gas-phase reaction HfCp2Cl2 + Si(NH2)4 → Hf(NH2)Cp2Cl + SiCl(NH2)3, second reactant: a molecular model of an amino group; surface modeled: silicon nitride
functional: ωB97X-D3(BJ)
Hf-N bond length in the first product (bond formed by the reaction): 2.05 Å
Mayer bond index for the Hf-N bond formed in the first product: 1.17
Hirshfeld charge of Hf in the first product: 0.53 e
distance between the newly bonded Si and Cl atoms in the second product: 2.07 Å
BO_Mayer(Si–Cl) of the new bond in product 2: 1.10
Hirshfeld charge on Si in the second product: 0.44 e

transition state of the gas-phase ligand exchange Hf(N(CH3)2)3Cp + SiH2Cl2 → Hf(N(CH3)2)2CpCl + SiH2ClN(CH3)2, on the S = 0 spin surface
functional: ωB97X-D3(BJ)
length of the Hf-N bond being cleaved: 2.53 Å
bond order (Mayer) of the Hf–N bond undergoing cleavage: 0.24
length of the Si-Cl bond being cleaved: 2.20 Å
bond order (Mayer) of the Si–Cl bond undergoing cleavage: 0.85
length of the developing hafnium–chlorine bond: 2.79 Å
Hf–Cl Mayer bond order (forming bond): 0.37

the third transition state in the aqueous cleavage of the Hf-N bond of Hf(NH2)3-NHHf(NH2)3 (a cluster model of a nitrogen-rich nitride of Hf) by HF2⁻, 3 further explicit waters, etchant at 1 mol/L, a path on which the metal first binds the new group; at this point: Hf-F forms
functional: B3LYP-D4/C-PCM
Hf–N(leaving group) distance: 2.249 Å
imaginary frequency magnitude: 83 1/cm
r(Hf–F, forming): 3.082 Å
angle between the incoming and leaving groups at the reaction center: 135 °